Task: estimate the DFT (PBEsol) result for CdMg4S4Se in R3m.
Answer: formation enthalpy -1.23 eV per atom